Calculated properties

rubidium cerium plutonium sulfide Rb<sub>3</sub>Ce<sub>2</sub>PuS<sub>6</sub> (C2/m, no. 12) by r²SCAN+rVV10 => number of electrons in occupied 4p states per Rb atom 6.0, occupied Rb 4p band center relative to the valence band maximum -11.88 eV, number of electrons in occupied 5d states per Ce atom 1.7, number of electrons in occupied 4f states per Ce atom 1.2, occupied Ce 4f band center relative to the valence band maximum -0.32 eV, number of electrons in occupied 6d states per Pu atom 2.0
barium copper gold phosphide BaCu<sub>5</sub>AuP<sub>2</sub> (P4/mmm, no. 123) by r2SCAN meta-GGA => number of electrons in occupied 3p states per P atom 4.4, P 3p-band center vs. E<sub>F</sub> (occupied states) -3.52 eV
C<sub>13</sub>H<sub>13</sub>ClN<sub>2</sub>O<sub>3</sub> (P2<sub>1</sub>, no. 4) by r²SCAN+rVV10 => number of electrons in occupied 2p states per C atom 2.7, occupied C 2p band center relative to the valence band maximum -5.35 eV, number of electrons in occupied 1s states per H atom 0.6, occupied H 1s band center relative to the valence band maximum -6.47 eV, number of electrons in occupied 2p states per O atom 4.7, occupied O 2p band center relative to the valence band maximum -3.87 eV
C6H17Cl2N3O5Pt (P-1) by r²SCAN+rVV10 => number of electrons in occupied 2p states per C atom 2.6, occupied C 2p band center relative to the valence band maximum -5.06 eV, number of electrons in occupied 2p states per O atom 4.7, occupied O 2p band center relative to the valence band maximum -3.46 eV, number of electrons in occupied 3p states per Cl atom 5.5, occupied Cl 3p band center relative to the valence band maximum -1.76 eV
Zr2Ti3S2 (C2/m) by r2SCAN meta-GGA => number of electrons in occupied 4d states per Zr atom 3.3, Zr 4d-band center vs. E<sub>F</sub> (occupied states) -1.81 eV, number of electrons in occupied 3d states per Ti atom 3.1, Ti 3d-band center vs. E<sub>F</sub> (occupied states) -1.59 eV, number of electrons in occupied 3p states per S atom 4.5, S 3p-band center vs. E<sub>F</sub> (occupied states) -6.20 eV
gadolinium gallium borate (R32, no. 155) by r2SCAN meta-GGA => number of electrons in occupied 5d states per Gd atom 1.1, occupied Gd 5d band center relative to the valence band maximum -3.13 eV, number of electrons in occupied 4f states per Gd atom 7.1, occupied Gd 4f band center relative to the valence band maximum -2.79 eV, number of electrons in occupied 4s states per Ga atom 0.5, occupied Ga 4s band center relative to the valence band maximum -6.65 eV
Ti<sub>2</sub>V<sub>11</sub> intermetallic (R-3m, no. 166) by r2SCAN meta-GGA => number of electrons in occupied 3d states per Ti atom 2.9, Ti 3d-band center vs. E<sub>F</sub> (occupied states) -1.00 eV, number of electrons in occupied 3d states per V atom 4.0, V 3d-band center vs. E<sub>F</sub> (occupied states) -1.27 eV
La3SbSe2 (P-3m1) by r²SCAN+rVV10 => number of electrons in occupied 5d states per La atom 2.1, number of electrons in occupied 4f states per La atom 0.2, La 4f-band center vs. E<sub>F</sub> (occupied states) -2.14 eV, number of electrons in occupied 5s states per Sb atom 1.5, Sb 5s-band center vs. E<sub>F</sub> (occupied states) -9.20 eV, number of electrons in occupied 5p states per Sb atom 3.7
C<sub>13</sub>H<sub>11</sub>CuN<sub>3</sub>O<sub>5</sub>S (P1, no. 1) by r²SCAN+rVV10 => number of electrons in occupied 3d states per Cu atom 9.3, occupied Cu 3d band center relative to the valence band maximum -2.12 eV, number of electrons in occupied 2p states per C atom 2.7, occupied C 2p band center relative to the valence band maximum -5.37 eV, number of electrons in occupied 2p states per O atom 4.6, occupied O 2p band center relative to the valence band maximum -3.88 eV
Sr<sub>2</sub>Pt<sub>4</sub>Ga<sub>3</sub>Bi intermetallic (P-4m2, no. 115) by r2SCAN meta-GGA => number of electrons in occupied 6s states per Bi atom 1.7, Bi 6s-band center vs. E<sub>F</sub> (occupied states) -11.48 eV, number of electrons in occupied 6p states per Bi atom 3.4, Bi 6p-band center vs. E<sub>F</sub> (occupied states) -3.78 eV
thallium indium tin chloride Tl<sub>2</sub>In<sub>2</sub>SnCl<sub>6</sub> (C2/m, no. 12) by r²SCAN+rVV10 => number of electrons in occupied 6s states per Tl atom 1.9, occupied Tl 6s band center relative to the valence band maximum -4.15 eV, number of electrons in occupied 6p states per Tl atom 0.8, number of electrons in occupied 5s states per In atom 1.8, occupied In 5s band center relative to the valence band maximum -2.53 eV, number of electrons in occupied 5p states per In atom 0.9
Nb<sub>2</sub>VW<sub>3</sub>Mo<sub>6</sub> intermetallic (Immm, no. 71) by r2SCAN meta-GGA => number of electrons in occupied 4d states per Mo atom 5.2, Mo 4d-band center vs. E<sub>F</sub> (occupied states) -2.64 eV
vanadium tungsten telluride V<sub>2</sub>WTe<sub>6</sub> (C2/m, no. 12) by r²SCAN+rVV10 => number of electrons in occupied 3d states per V atom 3.9, V 3d-band center vs. E<sub>F</sub> (occupied states) -1.85 eV, number of electrons in occupied 5d states per W atom 5.2, W 5d-band center vs. E<sub>F</sub> (occupied states) -2.77 eV, number of electrons in occupied 5s states per Te atom 1.8, Te 5s-band center vs. E<sub>F</sub> (occupied states) -11.45 eV
La4CuSn8 (Pmm2) by r2SCAN meta-GGA => number of electrons in occupied 5s states per Sn atom 1.4, Sn 5s-band center vs. E<sub>F</sub> (occupied states) -7.00 eV, number of electrons in occupied 5p states per Sn atom 2.7, Sn 5p-band center vs. E<sub>F</sub> (occupied states) -2.13 eV
ScTiPd4 (Cmcm) by r2SCAN meta-GGA => number of electrons in occupied 3d states per Sc atom 1.7, Sc 3d-band center vs. E<sub>F</sub> (occupied states) -2.83 eV, number of electrons in occupied 3d states per Ti atom 2.7, Ti 3d-band center vs. E<sub>F</sub> (occupied states) -2.58 eV, number of electrons in occupied 4d states per Pd atom 9.3, Pd 4d-band center vs. E<sub>F</sub> (occupied states) -3.65 eV
ScP<sub>2</sub>O<sub>7</sub> (P2<sub>1</sub>, no. 4) by r2SCAN meta-GGA => number of electrons in occupied 3d states per Sc atom 1.1, occupied Sc 3d band center relative to the valence band maximum -3.48 eV, number of electrons in occupied 3p states per P atom 1.0, occupied P 3p band center relative to the valence band maximum -5.07 eV, number of electrons in occupied 2p states per O atom 4.9, occupied O 2p band center relative to the valence band maximum -2.76 eV
Rh<sub>2</sub>IrCu intermetallic (P4/mmm, no. 123) by r2SCAN meta-GGA => number of electrons in occupied 4d states per Rh atom 8.3, Rh 4d-band center vs. E<sub>F</sub> (occupied states) -2.98 eV, number of electrons in occupied 5d states per Ir atom 7.8, Ir 5d-band center vs. E<sub>F</sub> (occupied states) -3.95 eV, number of electrons in occupied 3d states per Cu atom 9.7, Cu 3d-band center vs. E<sub>F</sub> (occupied states) -2.71 eV
Pd<sub>3</sub>Bi intermetallic (P6<sub>3</sub>/mmc, no. 194) by r2SCAN meta-GGA => number of electrons in occupied 4d states per Pd atom 9.4, Pd 4d-band center vs. E<sub>F</sub> (occupied states) -2.68 eV, number of electrons in occupied 6s states per Bi atom 1.7, Bi 6s-band center vs. E<sub>F</sub> (occupied states) -11.26 eV, number of electrons in occupied 6p states per Bi atom 3.0, Bi 6p-band center vs. E<sub>F</sub> (occupied states) -4.32 eV
palladium platinum antimonide Pd<sub>5</sub>PtSb<sub>2</sub> (Pbam, no. 55) by r2SCAN meta-GGA => number of electrons in occupied 5p states per Sb atom 3.1, Sb 5p-band center vs. E<sub>F</sub> (occupied states) -5.18 eV
Zr<sub>4</sub>MnRu<sub>3</sub> intermetallic (P4/mmm, no. 123) by r2SCAN meta-GGA => number of electrons in occupied 4d states per Zr atom 3.0, Zr 4d-band center vs. E<sub>F</sub> (occupied states) -2.58 eV, number of electrons in occupied 3d states per Mn atom 5.7, Mn 3d-band center vs. E<sub>F</sub> (occupied states) -2.43 eV, number of electrons in occupied 4d states per Ru atom 7.4, Ru 4d-band center vs. E<sub>F</sub> (occupied states) -2.69 eV
CaLaY2Se4 (P2/m) by r²SCAN+rVV10 => number of electrons in occupied 5d states per La atom 2.3, number of electrons in occupied 4f states per La atom 0.2, La 4f-band center vs. E<sub>F</sub> (occupied states) -2.44 eV, number of electrons in occupied 4d states per Y atom 2.1, number of electrons in occupied 4p states per Se atom 4.7, Se 4p-band center vs. E<sub>F</sub> (occupied states) -4.89 eV
Mg<sub>3</sub>Ga<sub>3</sub>Sn intermetallic (P6<sub>3</sub>/m, no. 176) by r2SCAN meta-GGA => number of electrons in occupied 5p states per Sn atom 3.6, Sn 5p-band center vs. E<sub>F</sub> (occupied states) -2.89 eV
Ir2ZnAl8 (C2/m) by r2SCAN meta-GGA => number of electrons in occupied 5d states per Ir atom 8.2, Ir 5d-band center vs. E<sub>F</sub> (occupied states) -3.49 eV, number of electrons in occupied 3d states per Zn atom 9.9, Zn 3d-band center vs. E<sub>F</sub> (occupied states) -7.89 eV, number of electrons in occupied 3p states per Al atom 2.2, Al 3p-band center vs. E<sub>F</sub> (occupied states) -4.21 eV
GeS (Fddd) by r2SCAN meta-GGA => number of electrons in occupied 4s states per Ge atom 1.9, occupied Ge 4s band center relative to the valence band maximum -6.94 eV, number of electrons in occupied 4p states per Ge atom 1.8, number of electrons in occupied 3p states per S atom 4.5, occupied S 3p band center relative to the valence band maximum -3.62 eV
Cs<sub>3</sub>AuPb<sub>4</sub> intermetallic (Pmmn, no. 59) by r2SCAN meta-GGA => number of electrons in occupied 6p states per Pb atom 2.8, occupied Pb 6p band center relative to the valence band maximum -1.38 eV
Zr<sub>5</sub>Bi<sub>2</sub> intermetallic (C2/c, no. 15) by r2SCAN meta-GGA => number of electrons in occupied 4d states per Zr atom 3.1, Zr 4d-band center vs. E<sub>F</sub> (occupied states) -1.46 eV, number of electrons in occupied 6s states per Bi atom 1.6, Bi 6s-band center vs. E<sub>F</sub> (occupied states) -11.65 eV, number of electrons in occupied 6p states per Bi atom 3.6, Bi 6p-band center vs. E<sub>F</sub> (occupied states) -3.50 eV
lanthanum tantalum oxide LaTa<sub>3</sub>O<sub>9</sub> (C2/m, no. 12) by r2SCAN meta-GGA => number of electrons in occupied 5d states per La atom 1.0, occupied La 5d band center relative to the valence band maximum -2.86 eV, number of electrons in occupied 4f states per La atom 0.2, occupied La 4f band center relative to the valence band maximum -1.70 eV, number of electrons in occupied 5d states per Ta atom 2.3, occupied Ta 5d band center relative to the valence band maximum -3.92 eV
cobalt aluminum silicide Co<sub>5</sub>Al<sub>4</sub>Si (P4/mmm, no. 123) by r2SCAN meta-GGA => number of electrons in occupied 3d states per Co atom 8.1, Co 3d-band center vs. E<sub>F</sub> (occupied states) -2.10 eV, number of electrons in occupied 3p states per Al atom 2.3, Al 3p-band center vs. E<sub>F</sub> (occupied states) -4.54 eV, number of electrons in occupied 3p states per Si atom 2.9, Si 3p-band center vs. E<sub>F</sub> (occupied states) -5.41 eV
Ba<sub>2</sub>CuAsP (Pmmn, no. 59) by r²SCAN+rVV10 => number of electrons in occupied 4p states per As atom 4.6, As 4p-band center vs. E<sub>F</sub> (occupied states) -1.45 eV, number of electrons in occupied 3p states per P atom 4.7, P 3p-band center vs. E<sub>F</sub> (occupied states) -1.85 eV
NaSn2F5 (P42/nbc) by r2SCAN meta-GGA => number of electrons in occupied 5s states per Sn atom 1.7, occupied Sn 5s band center relative to the valence band maximum -3.13 eV, number of electrons in occupied 5p states per Sn atom 0.9, occupied Sn 5p band center relative to the valence band maximum -3.02 eV, number of electrons in occupied 2p states per F atom 5.6, occupied F 2p band center relative to the valence band maximum -3.83 eV
TbBi<sub>2</sub>O<sub>4</sub>Br (P4/mmm, no. 123) by r2SCAN meta-GGA => number of electrons in occupied 5d states per Tb atom 1.1, occupied Tb 5d band center relative to the valence band maximum -3.02 eV, number of electrons in occupied 6s states per Bi atom 1.7, occupied Bi 6s band center relative to the valence band maximum -8.31 eV, number of electrons in occupied 6p states per Bi atom 1.4, occupied Bi 6p band center relative to the valence band maximum -3.47 eV
TaV<sub>2</sub>Ga intermetallic (P4/mmm, no. 123) by r2SCAN meta-GGA => number of electrons in occupied 4p states per Ga atom 2.6, Ga 4p-band center vs. E<sub>F</sub> (occupied states) -2.99 eV